With r²SCAN, we obtain for near-interface P_In in a HfO2/InP(001) stack with an In-terminated InP surface (3.6 Å into the InP from interface 1, the upper cation-terminated (001) face of InP against HfO2, at a site bonded to 4 P) (remark: one site in one model; a metastable level in HSE06; includes a wider rearrangement of the stack; its depth differs with its charge; the same calculation in HSE06 missed its lab check) a defect transition level (+1/0) above EV of InP of 0.61 eV.